perovskite calcium titanium trioxide (Pnma, No. 62)
functional: a calculation of effective masses (r²SCAN on HSE06's structure, without spin-orbit coupling)
avg. m_h*: 3.37 m₀
smallest principal effective mass of holes: 2.81 m₀
hole effective mass in the heaviest direction: 3.87 m₀
hole DOS mass: 8.94 m₀
splitting between the top two valence bands at the VBM: 0.07 eV
closest approach in energy of the top valence band to the next lower band around the VBM: 0.00 eV

Zn2BeO3 (Cmc21)
functional: r²SCAN+rVV10, averaged at 300 K
avg. m_h*: 1.72 m₀

Ba₂ZnSi₂O₇ (C2/c, No. 15)
functional: r²SCAN+rVV10, averaged at 300 K
avg. m_h*: 3.41 m₀

MgPo (F-43m)
functional: r²SCAN+rVV10, averaged at 300 K
avg. m_h*: 0.83 m₀

Cu₂CdSiSe₂S₂ (C2, No. 5)
functional: r²SCAN, averaged at 300 K, over all directions
avg. m_h*: 0.99 m₀

HfSiO4 (I41/amd)
functional: r²SCAN+rVV10, averaged at 300 K
avg. m_h*: 2.38 m₀

orthorhombic thulium chromite
functional: r²SCAN+U+rVV10, without spin-orbit coupling, averaged at 300 K, over all directions
avg. m_h*: 3.74 m₀